DFT results

C4H5NO4S in P-1, +2% biaxial strain in the (100) plane, other dimensions held; r²SCAN+D3(BJ) (remark: doubtful); conduction-band effective mass: 3.16 m₀
Ta4Ir5P5 in I-4, at 2 GPa; r2SCAN; conduction-band effective mass: 0.37 m₀
K2Li2HfS4 in C2/m, +3.38% shear strain between [010] and [001]; GAM (remark: doubtful); conduction-band effective mass: 0.62 m₀
Cs2TlAlCl6 in Fm-3m, +1.5% biaxial strain in the (111) plane, other dimensions held; HSE06 (remark: doubtful); conduction-band effective mass: 0.46 m₀
C6Br4O6Ru2 in C2/m; r²SCAN+rVV10 (remark: doubtful); conduction-band effective mass: 3.12 m₀
SiSSe in P21/c, +2% uniaxial strain along [001], other dimensions held; rev-vdW-DF2; conduction-band effective mass: 0.72 m₀
NaCuI6 in P-1; PBEsol; conduction-band effective mass: 0.87 m₀
Mg4SSe2Te in C222, C222 order; HLE17; conduction-band effective mass: 0.26 m₀
WMo3Se8 in P-6m2, -2% biaxial strain in the (0001) plane; rev-vdW-DF2; conduction-band effective mass: 0.49 m₀
crystalline borazine (BNH2), at 1.5 GPa; r²SCAN+D3(BJ); conduction-band effective mass: 1.40 m₀
YAlN2 in C2/m; LDA; conduction-band effective mass: 0.33 m₀
Zn5S3Se2 in R3m, -2.25% uniaxial strain along [0001]; mBJ; conduction-band effective mass: 0.24 m₀
Zn2SSe in R3m; PBEsol; conduction-band effective mass: 0.13 m₀
Hg6TeS3Se2, nanosheet, +1.6% biaxial strain in its plane; PBEsol; conduction-band effective mass: 0.21 m₀
In2SeS in P-6m2, +2% biaxial strain in the (0001) plane; r²SCAN+D3(BJ); conduction-band effective mass: 0.12 m₀
C4H12Cl2PtS2 in P2_1/c, at 1.5 GPa; HSE06+D3 (remark: doubtful); conduction-band effective mass: 1.48 m₀
ZnY2SnN4 in I-42m; HSE06; conduction-band effective mass: 0.24 m₀
Zn4SSe3 in Amm2, -0.5% uniaxial strain along [010]; LMBJ; conduction-band effective mass: 0.21 m₀
thortveitite-type magnesium pyroarsenate, +2% uniaxial strain along [010], other dimensions held; HSE06; conduction-band effective mass: 0.40 m₀
FeGaI6 in Cm; r²SCAN+D3(BJ) (remark: doubtful); conduction-band effective mass: 8.58 m₀
Mo2S2SeTe, sheet; r²SCAN+rVV10; conduction-band effective mass: 0.54 m₀
Rb2K2Ag2AsP in P1, P1 order with 67% unlike pairs; r2SCAN; conduction-band effective mass: 0.41 m₀
C6H7NO3 in P2_1/m, at 6 GPa; LDA; conduction-band effective mass: 2.53 m₀
CaAsP2 in P-1; PBEsol (remark: doubtful: it relaxed to a cell whose proportions differ from the given one's by over 8%); conduction-band effective mass: 0.31 m₀